{"compound": "reaction chd* → cyclo[CH2CHCHCHCHCH]* + H* on Rh(111) precovered with 1.3 hfac per nm²", "system": "1.57 nm² cell, chd: 1,3-cyclohexadiene, hfac: hexafluoroacetylacetonate", "method": "rev-vdW-DF2", "remark": "this method missed its lab check on clean surfaces' barriers", "activation barrier from the adsorbed reactant [eV]": 0.25}
{"compound": "cleavage of SiH3CH3* into SiH2CH3* and H* on CoSi(100) with Co/Si termination and 1.9 preadsorbed EtCp per nm²", "system": "A = 1.56 nm²", "method": "optB88-vdW//rev-vdW-DF2", "remark": "the same calculation in rev-vdW-DF2 missed its lab check on clean surfaces' barriers; it may split as it lands", "activation barrier from the adsorbed reactant [eV]": 0.20}
{"compound": "the reaction CH3OH* → CH3O* + H* on Al-terminated NiAl(100)", "method": "optB88-vdW//rev-vdW-DF2", "remark": "the same calculation in rev-vdW-DF2 missed its lab check", "activation barrier from the adsorbed reactant [eV]": 0.22, "energy of the transition state relative to the gas-phase reactant [eV]": -0.84}
{"compound": "reaction AlCl3* → AlCl2* + Cl* on Al-terminated γ-TiAl(110) precovered with 4.4 N(CH3)2 per nm²", "system": "A = 1.37 nm²", "method": "RPBE//rev-vdW-DF2", "remark": "the surface itself rearranges; the layer rearranges into a higher form than its reference, and a lower one may exist; the saddle has no imaginary mode on a rigid slab; the reactant is unbound in this method, so this means little", "activation barrier from the adsorbed reactant [eV]": 0.60}
{"compound": "H loss from adsorbed SiH2I2 to give SiHI2* and H* on the Ni/Si termination of NiSi(111) after preadsorption of 2.6 PF3/nm²", "system": "A = 1.16 nm²", "method": "rev-vdW-DF2", "remark": "this method missed its lab check on clean surfaces' barriers; it may split as it lands; the barrier may be too high, as the path starts above the reactants' lowest state; the layer rearranges into a higher form than its reference, and a lower one may exist", "activation barrier from the adsorbed reactant [eV]": 0.60}
{"compound": "hfac ligand loss from Ir(hfac)(CO)* to give Ir(CO)* and hfac* on Ir(100)", "system": "hfac: hexafluoroacetylacetonate", "method": "rev-vdW-DF2", "remark": "this method missed its lab check; a bond is so stretched that an adsorbate may be little more than its pieces; the barrier may be too low, as DFT didn't follow the whole path", "activation barrier from the adsorbed reactant [eV]": 0.68}
{"compound": "elementary step CH3N(CH2)CH2* + * → CH2N(CH2)CH2* + H* on Pt(111)", "method": "rev-vdW-DF2", "remark": "this method missed its lab check", "activation barrier from the adsorbed reactant [eV]": 0.68}
{"compound": "elementary step Rh(CH2CHCH2)(CO)2* → Rh(CO)2* + CH2CHCH2* on RhAl(110) (Al/Rh termination) precovered with 2.0 CH2CHCH2 per nm²", "system": "A = 1.01 nm²", "method": "r2SCAN+rVV10//rev-vdW-DF2", "remark": "the same calculation in rev-vdW-DF2 missed its lab check on clean surfaces' barriers; the saddle has no imaginary mode on a rigid slab; the saddle is mainly another motion than the bond's breaking", "activation barrier from the adsorbed reactant [eV]": 0.65, "energy of the transition state relative to the gas-phase reactant [eV]": -2.59, "energy of the transition state less that on the clean surface, both relative to the gas [eV]": 0.23}